Calculated properties

organosilicate glass (SiCOH) with one methyl group to three Si (modelled as Si30C10O55H30), reaction Si-CH3 + HBr → Si-Br + CH4 of one molecule with one Si-CH3 bond, at one 1.83 Å bond picked for a low transition state, with the attacked Si bonded to 3 O and 1 C, and the leaving C to 3 H and 1 Si at angles of 110°, 110° and 112° to the bond, with the molecule beside it, before it reacts; r2SCAN+rVV10 (remark: the glass is a bond-switching model); Bader charge on the attacked Si atom 3.16 e; QTAIM charge of the leaving C atom -0.76 e; Bader charge on the Br atom of the molecule -0.20 e; q_Bader(transferred H) 0.19 e
a-In–Ga–Zn–O with cation ratio In:Ga:Zn = 2:1:2, In atom (bonded to 5 O at 2.14 to 2.25 Å), quenched sample no. 7, free of defects; r2SCAN with semicore states (remark: such values missed their lab check, which had only other elements; a learned potential made the glass); ¹¹⁵In nuclear quadrupole coupling constant (C_Q) 280 MHz
hydroxylated β-Ga2O3(010), with 5.8 terminal OH and 5.8 bridging OH per nm², N atom (in H3N2; bonded to H and N, and to Ga of the surface; accepting an H bond from O) of the adsorbed product of the step OH* + N2H4 → NHNH2* + H2O, coverage 0.73 per nm²; PBEsol ΔSCF on r2SCAN+rVV10 geometries (remark: not checked against measurements; the product may have lower forms); N 1s CLS vs. the N site with 2 H and one N as bonded neighbors in gas-phase N2H4 -2.24 eV
La-doped polar orthorhombic HfO2 (Pca2₁) with La on 6.25% of cation sites and charge-compensating vacancies on 1.56% of O sites, +3% biaxially strained (001) film, disorder represented by a single Hf30La2O63 SQS, concerted polarization flip via Pbcm as the oxygens pass between cations from one side of their plane to the other; HSE06 on r2SCAN+rVV10 geometries; calculated energy gap (at the transition state) 4.62 eV
the aqueous cleavage of the Si-C bond of Si(OH)3-CH3 (a cluster model of a low-k organosilicate) by HF, 4 further explicit waters, etchant at 1 mol/L, an alternative to the lowest path found, associative path; PBE0-D3(BJ)/SMD//B3LYP-D4 (remark: this method missed its lab check); largest free energy barrier at 25 °C measured from the reactants or any preceding minimum 165.5 kJ/mol
reaction Ti(N(CH3)2)4* → Ti(CH3NCH2)(N(CH3)2)3* + H* on Si-terminated C54-TiSi2(111) precovered with 13.2 H per nm², supercell area of 1.82 nm²; harmonic transition-state theory on optB88-vdW//rev-vdW-DF2 (remark: the same calculation in rev-vdW-DF2 missed its lab check on clean surfaces' barriers; the layer has a lower arrangement that the search missed; the surface itself rearranges; counts from the reactant's rearranged layer; the search may have missed a lower arrangement of the layer; may include a further rebuilding of the surface; any barrier to entering the layer is left out; may be too fast, as any rise to the separated fragments isn't counted); log₁₀ of the reaction probability per gas-surface collision at 300 °C, without blocking by the layer -7.7
amorphous In-Ga-Zn oxide (In:Ga:Zn = 10:1:1), In atom (bonded to 6 O; 3.75 Å from the defect) at an O vacancy (charge +2; the missing O was bonded to 2 In and 1 Ga; nearest metals Ga at 1.3 Å, In at 2.4 Å, In at 2.5 Å, Zn at 2.9 Å and In at 3.3 Å); HSE06 on r2SCAN geometries (remark: such values missed their lab check, which had only other elements; a learned potential made the glass; includes a lasting rearrangement of the glass; the sign means little, as η is near 1); ¹¹⁵In nuclear quadrupole coupling constant (C_Q) -231 MHz
amorphous In-Ga-O with In:Ga = 1:1, In atom (bonded to 6 O; 3.88 Å from the defect) at an O vacancy holding two H (charge 0; as two H on metals; the missing O was bonded to 2 In and 1 Ga; nearest metals Ga at 1.7 Å, In at 2.2 Å, In at 2.2 Å, In at 3.6 Å and Ga at 3.7 Å); r2SCAN (remark: such values missed their lab check, which had only other elements; a learned potential made the glass); ¹¹⁵In nuclear quadrupole coupling constant (C_Q) -189 MHz; asymmetry parameter of the nuclear quadrupole interaction 0.81
alpha-Al2O3 [No. 167], N-Mg pair (N_O–Mg_Al), most stable configuration of each charge state; HSE06 (remark: the supercell may bias an open shell's anisotropy; not checked against measurements); lowest principal value of the elastic dipole tensor for q = +1, E_F = E_VBM (positive = expansive) 5.7 eV; elastic dipole P_mid (intermediate eigenvalue, positive for outward expansion of the crystal), charge +1, E_F = VBM 13.9 eV; largest principal elastic dipole component, q = +1, Fermi level referenced to and set at the VBM (positive sign for lattice dilation) 21.7 eV
gaseous Bi(SiH3)2, name: bis(silyl)bismuth; binary-encounter-Bethe (BEB) theory on Hartree-Fock orbitals with an ωB97M-V threshold (remark: this method missed its lab check); peak total electron-impact ionisation cross-section 14.4 Å²
amorphous Ga-Zn oxide (Ga:Zn = 1:5), O atom (bonded to 1 Ga and 2 Zn; 3.74 Å from the defect) at interstitial H (charge -1; as a hydroxyl; nearest metals Ga at 2.4 Å, Zn at 2.4 Å, Zn at 2.8 Å, Zn at 3.0 Å and Zn at 3.1 Å); r2SCAN (remark: such values missed their lab check; a learned potential made the glass; metals trap two of the electrons, and in HSE06 such forms are almost never as stable as charge +1; includes a lasting rearrangement of the glass); nuclear quadrupole coupling constant C_Q of ¹⁷O 5.45 MHz; asymmetry parameter of the nuclear quadrupole interaction 0.63
B3 AlSb, I incorporated on the Sb sublattice, dopant-favourable growth limit, (Δμ_I, Δμ_Sb) = (-1.06, -0.48) eV with respect to the elements; r2SCAN+rVV10 with HSE06 band edges (remark: not checked against measurements); formation energy (E_F = E_g/2) 2.26 eV
F-Si(100) surface (2×1, 1 F on each dimer atom), etch step (*Si)2(*SiF)SiF + CF2(g) → (*Si)(*SiF)SiF-CF2-*Si (CF2 inserting into the Si-Si back bond), cell area 1.18 nm²; r2SCAN+rVV10; Si-C bond length at the saddle point, shorter of two new bonds 1.90 Å; Si-C bond length at the saddle point, longer of two new bonds 2.50 Å; scissile Si–Si bond length in the transition-state geometry 2.60 Å
a-In–Ga–Zn–O with cation ratio In:Ga:Zn = 1:4:1, Ga atom (bonded to 4 O; 3.89 Å from the defect) at an O vacancy (charge +2; the missing O was bonded to 2 Ga and 1 Zn; nearest metals Ga at 1.9 Å, Zn at 2.1 Å, Ga at 2.6 Å, Ga at 3.4 Å and Ga at 3.4 Å); LAK on r2SCAN geometries (remark: such values missed their lab check; a learned potential made the glass; includes a lasting rearrangement of the glass); ⁷¹Ga quadrupolar coupling constant C_Q 17.2 MHz
the reaction HCOOH* → COOH* + H* on Ru(0001) precovered with 1.9 (Cp) per nm², 1.59 nm² cell; optB88-vdW//rev-vdW-DF2 (remark: the same calculation in rev-vdW-DF2 missed its lab check on clean surfaces' barriers; any barrier to entering the layer is left out); E_TS − E(gas-phase reactant) -0.49 eV
S3SeZn4 [No. 215], B incorporated on the S sublattice, chemically ordered alloy; r2SCAN (remark: the spin is unsure); N_unpaired (q = +5) 0.0; N_unpaired (q = +3) 0.0; N_unpaired (q = +1) 0.0; N_unpaired (q = 0) 1; N_unpaired (q = -2) 1
amorphous HfO2 with 6.7 OH per nm², then with OH replaced by F at 5.0 per nm², recoil ejection of HfF from the surface, whole HfF group kicked away from the surface along its normal, ligands shared with neighbours included, 5 Hf-O and 1 F-Hf surface bonds, Hf 4.36 Å below the topmost atom, 1.19 nm² slab cell at 0 K; PBEsol on r2SCAN geometries (remark: not checked against measurements; a learned potential made the glass); energy to remove a neutral HfF fragment to infinity without any relaxation 19.69 eV
reactant complex of the gas-phase ligand exchange Al(CH3)2Cl + Si(CH3)3(N(CH3)2) → Al(N(CH3)2)(CH3)Cl + Si(CH3)4, S = 0; PW6B95-D3(BJ)//ωB97X-D3(BJ) (remark: not checked against measurements); H(298 K) − ΣH(free reactants, 298 K) -120.0 kJ/mol
Zr(NEtMe)4 adsorbed on bare wurtzite ZnO(10-10), coverage 0.54 per nm², intact; r2SCAN+rVV10 (remark: not checked against measurements); adsorption energy, defined as E(adsorbate/surface) − E(surface) − E(free adsorbate) -3.97 eV
O vacancy with 2 H atoms added near the interface between Al2O3 and GaN(0001), 1.1 Å deep in a-Al2O3 on Ga-face GaN (0001), interface 1; HISS (remark: one site in one model; a metastable level in HSE06; the passivant doesn't stay bonded at the defect; includes a wider rearrangement of the stack; the same calculation in HSE06 missed its lab check); defect transition level (+4/+3) above E_V of GaN 2.30 eV
gas-phase oxidative addition Ru(PhEt) + HF → RuH(PhEt)F, PhEt: ethylbenzene; ωB97X-D3(BJ); Hirshfeld charge at the Ru center of the product 0.38 e
W self-diffusion along the Σ3 (112)[1-10] symmetric tilt grain boundary in bcc W; RPBE (remark: the same calculation in r2SCAN missed its lab check); diffusion activation energy along [1-10], including any defect formation 4.39 eV; diffusion activation energy along [11-1], including any defect formation 4.17 eV; activation energy difference relative to bulk diffusion, along the easiest direction -0.70 eV
otherwise clean (110)-oriented GaAs surface, reaction H* + H* → H2(g) (recombinative desorption) at two top atoms that face each other across a trough (Ga-H and As-H), 1.35 nm² supercell; r2SCAN+rVV10; Bader charge of reacting Ga (TS) 0.78 e; Bader charge of reacting As (TS) -0.55 e
thermal ALD of ZrSi2 on Si-terminated ZrSi2(021) (axes c < a < b) from ZrI4, then Si3H8, doses: 10 Pa for 2 s then 100 Pa for 10 s, with 5 s purges; a mean-field microkinetic model on optB88-vdW//rev-vdW-DF2 (worse than guessing on published processes) (remark: this model missed its lab check; some by-products' volatility is assumed); lower limit of the ALD temperature window (scanned from 50 to 400 °C) 325 °C; high-temperature end of the ALD window for a scan from 50 to 400 °C 400 °C
3C-CSi, Pt incorporated on the Si sublattice, 3C polytype, charge +1, spin 1/2, about C1 symmetry, nucleus: C with 3 Si at 1.86 to 1.89 Å and 1 Pt at 2.03 Å, 2.03 Å from the atom with the most spin; DD-PBE0 on HSE06 geometries; carbon-13 contact hyperfine coupling 25.8 MHz; ¹³C anisotropic hyperfine parameter b (A∥ = a + 2b) 21.2 MHz; spin-up minus spin-down electron count in the atom's Voronoi cell 0.214 electrons
InAlP2 [P-4m2], interstitial Pt, with the pure elements as reservoirs; r2SCAN with HSE06 band edges (remark: a lower state may be missing; not checked against measurements); formation energy (E_F = E_g/2) 1.26 eV; most stable charge state with the Fermi level at midgap 0.00 e
non-polar orthorhombic (Pbcn) HfO2 with N on 3.12% of the anion sites and compensating vacancies on 1.56% of the O sites, epitaxially constrained to the polar phase's +2% biaxially strained (111) plane, in its own most stable orientation, Hf32O61N2 cell; PBEsol (remark: not checked against measurements); short lattice constant of the pseudocubic cell 5.008 Å; intermediate pseudocubic lattice parameter 5.184 Å; longest cell edge in the pseudocubic setting 5.504 Å
MgO [Fm-3m], Sn on Mg's site, net spin 0 μB at charge +2 and 1 μB at charge +1; r2SCAN (remark: one charge is never the lowest (negative U); from an extrapolated curve; such values missed their lab check); ΔE_rel at q = +1, initial geometry q = +2 1.45 eV; mean number of phonons emitted (Huang–Rhys factor) on relaxing in charge state +1 from the charge +2 geometry 19
CH2CH(CH)O/Ir(100); rev-vdW-DF2; net charge of the adsorbed species by Bader analysis -0.69 e; Δφ on adsorption at 1.19 nm² per adsorbate -0.57 eV; ω_max of the adsorbate (harmonic) 3011 cm^-1
a-In–Ga–Zn–O with cation ratio In:Ga:Zn = 3:2:1, Zn atom (neighbours O at 1.83, 1.91 and 2.05 Å; nearest metal Ga at 3.13 Å; 2.4 Å from the defect) at an O vacancy (charge +2; the missing O was bonded to 2 In, 1 Ga and 1 Zn; nearest metals In at 2.3 Å, In at 2.3 Å, Ga at 2.3 Å, Zn at 2.4 Å and Ga at 3.6 Å); r2SCAN (remark: such values missed their lab check; a learned potential made the glass; includes a lasting rearrangement of the glass; the sign means little, as η is near 1); ⁶⁷Zn NQCC (C_Q) 48.4 MHz; asymmetry parameter of the nuclear quadrupole interaction 0.87
isolated Cr atom adsorbed at the B-type ledge of Ag(111) (triangular microfacet geometry); PBEsol (remark: the same calculation in r2SCAN+rVV10 missed its lab check on metal adatoms); adsorption energy at the step foot, relative to the free atom (negative = bound) -2.774 eV
N2O(ads) → N2(ads) + O(ads) on Mo(110) at a PhEt precoverage of 1.7 nm⁻², 1.75 nm² cell, PhEt: ethylbenzene; RPBE//rev-vdW-DF2 (remark: the layer rearranges into a higher form than its reference, and a lower one may exist; the search may have missed a lower arrangement of the layer; no saddle was found on the path); energy of the highest point on the proposed reaction path with respect to the isolated adsorbed products 3.27 eV; maximum energy along the proposed reaction path, relative to the gas-phase reactant -1.58 eV